## trigonal In2AlB3N6 [#157]
PBEsol results
remark: doubtful: the cell and its end members may not have kept one structure
mixing enthalpy with respect to P3m1 AlBN2 and P3m1 InBN2: 13.95 meV per atom